Calculated properties

the gas-phase reaction AlCl2(NSi2H6) → AlCl2 + NSi2H6 (NSi2H6: disilylamido) was studied in a collision-limit estimate on CCSD(T)//PBE0-D3(BJ) (remark: not checked against measurements), where its log₁₀ of the upper-bound high-pressure-limit rate coefficient in s⁻¹ at 200 °C equals -32.7, its log₁₀ of the upper-bound high-pressure-limit rate coefficient in s⁻¹ at 300 °C equals -23.6 and its log₁₀ of the upper-bound high-pressure-limit rate coefficient in s⁻¹ at 400 °C equals -17.2.
Within a collision-limit estimate on PBE0-D3(BJ), the gas-phase reaction SbMe2(SiMe3) → SbMe2 + SiMe3 (remark: not checked against measurements) is found to have a log₁₀ of the upper-bound high-pressure-limit rate coefficient in s⁻¹ at 200 °C of -8.6, a log₁₀ of the upper-bound high-pressure-limit rate coefficient in s⁻¹ at 300 °C of -3.9 and a log₁₀ of the upper-bound high-pressure-limit rate coefficient in s⁻¹ at 400 °C of -0.6.
the gas-phase reaction Ti(SiMe3)Cl3 → TiCl3 + SiMe3 was studied in a collision-limit estimate on r²SCAN-D4//PBE0-D3(BJ) (remark: not checked against measurements), where its log₁₀ of the upper-bound high-pressure-limit rate coefficient in s⁻¹ at 200 °C equals -1.0, its log₁₀ of the upper-bound high-pressure-limit rate coefficient in s⁻¹ at 300 °C equals 2.5 and its log₁₀ of the upper-bound high-pressure-limit rate coefficient in s⁻¹ at 400 °C equals 5.0.
the gas-phase reaction SiH3(OiPr) → SiH3 + OiPr was studied in a collision-limit estimate on r²SCAN-D4//PBE0-D3(BJ) (remark: not checked against measurements), where its log₁₀ of the upper-bound high-pressure-limit rate coefficient in s⁻¹ at 200 °C equals -29.2, its log₁₀ of the upper-bound high-pressure-limit rate coefficient in s⁻¹ at 300 °C equals -20.9 and its log₁₀ of the upper-bound high-pressure-limit rate coefficient in s⁻¹ at 400 °C equals -15.0.
the gas-phase reaction Zn(dmp)2 → Zn(dmp) + dmp (dmp: 3-dimethylaminopropyl) was studied in a collision-limit estimate on ωB97M-V//PBE0-D3(BJ) (remark: not checked against measurements), where its log₁₀ of the upper-bound high-pressure-limit rate coefficient in s⁻¹ at 200 °C equals -14.3, its log₁₀ of the upper-bound high-pressure-limit rate coefficient in s⁻¹ at 300 °C equals -7.9 and its log₁₀ of the upper-bound high-pressure-limit rate coefficient in s⁻¹ at 400 °C equals -3.5.
the gas-phase reaction SbH2(OMe) → SbH2 + OMe was studied in a collision-limit estimate on r²SCAN-D4//PBE0-D3(BJ) (remark: not checked against measurements), where its log₁₀ of the upper-bound high-pressure-limit rate coefficient in s⁻¹ at 200 °C equals -9.1, its log₁₀ of the upper-bound high-pressure-limit rate coefficient in s⁻¹ at 300 °C equals -4.4 and its log₁₀ of the upper-bound high-pressure-limit rate coefficient in s⁻¹ at 400 °C equals -1.1.
Within a collision-limit estimate on ωB97M-V//PBE0-D3(BJ), the gas-phase reaction Hf(NH2)(OMe)3 → Hf(OMe)3 + NH2 (remark: not checked against measurements) is found to have a log₁₀ of the upper-bound high-pressure-limit rate coefficient in s⁻¹ at 200 °C of -28.5, a log₁₀ of the upper-bound high-pressure-limit rate coefficient in s⁻¹ at 300 °C of -20.2 and a log₁₀ of the upper-bound high-pressure-limit rate coefficient in s⁻¹ at 400 °C of -14.4.
Within a collision-limit estimate on ωB97M(2)//PBE0-D3(BJ), the gas-phase reaction SiHMe3 → SiHMe2 + Me (remark: not checked against measurements) is found to have a log₁₀ of the upper-bound high-pressure-limit rate coefficient in s⁻¹ at 200 °C of -23.9, a log₁₀ of the upper-bound high-pressure-limit rate coefficient in s⁻¹ at 300 °C of -16.5 and a log₁₀ of the upper-bound high-pressure-limit rate coefficient in s⁻¹ at 400 °C of -11.2.
Within a collision-limit estimate on r²SCAN-D4//PBE0-D3(BJ), the gas-phase reaction SiF3(NEtMe) → SiF3 + NEtMe (remark: not checked against measurements) is found to have a log₁₀ of the upper-bound high-pressure-limit rate coefficient in s⁻¹ at 200 °C of -25.1, a log₁₀ of the upper-bound high-pressure-limit rate coefficient in s⁻¹ at 300 °C of -17.3 and a log₁₀ of the upper-bound high-pressure-limit rate coefficient in s⁻¹ at 400 °C of -11.8.
the gas-phase reaction Ag(hfac)(N2) → Ag(hfac) + N2 (hfac: hexafluoroacetylacetonato) was studied in a collision-limit estimate on ωB97M(2)//PBE0-D3(BJ) (remark: not checked against measurements; at the collision or kT/h limit), where its log₁₀ of the upper-bound high-pressure-limit rate coefficient in s⁻¹ at 400 °C equals 13.1.
the gas-phase reaction Ba(acnac)2 → Ba(acnac) + acnac (acnac: 4-methylamino-3-penten-2-onato) was studied in a collision-limit estimate on ωB97M(2)//PBE0-D3(BJ) (remark: not checked against measurements), where its log₁₀ of the upper-bound high-pressure-limit rate coefficient in s⁻¹ at 200 °C equals -26.1, its log₁₀ of the upper-bound high-pressure-limit rate coefficient in s⁻¹ at 300 °C equals -18.0 and its log₁₀ of the upper-bound high-pressure-limit rate coefficient in s⁻¹ at 400 °C equals -12.3.
Within a collision-limit estimate on ωB97M(2)//PBE0-D3(BJ), the gas-phase reaction Co(iPr-fmd)2 → Co(iPr-fmd) + iPr-fmd (iPr-fmd: N,N'-diisopropylformamidinato) (remark: not checked against measurements) is found to have a log₁₀ of the upper-bound high-pressure-limit rate coefficient in s⁻¹ at 200 °C of -23.1, a log₁₀ of the upper-bound high-pressure-limit rate coefficient in s⁻¹ at 300 °C of -15.4 and a log₁₀ of the upper-bound high-pressure-limit rate coefficient in s⁻¹ at 400 °C of -10.0.